First-principles data

According to PBEsol, a single adatom of Mo on Ru(0001) with one quarter of its top-layer sites taken by Mg (remark: the added element's arrangement is assumed) has a distance to the nearest Ru atom (at the easiest hop's saddle) of 2.15 Å, a height above the clean surface's outermost atom (at the easiest hop's saddle) of 1.11 Å, a Bader charge (at the easiest hop's saddle) of 0.13 e and a magnitude of its Hirshfeld spin moment (at the easiest hop's saddle) of 0.00 μB.